- indium monosulfide (Fm-3m, no. 225): r2SCAN+rVV10 mass density 5.53 g/cm^3, ΔE vs. competing phases 146 meV/atom, atomisation energy per atom 3.42 eV/atom, electronic density of states at the Fermi level N(EF) 0.50 per eV per atom [experiment: InS (Pnnm): density 5.18 g/cm³]
- Ni3Sn4 (C2/m): DFT-r2SCAN width of the energy window where the principal components of Re ε differ in sign 0.00 eV, chroma in the L*a*b* color space 4, L* value 79, color coordinate a* 1, CIELAB b* 4, minimum ħω_p over polarizations 3.54 eV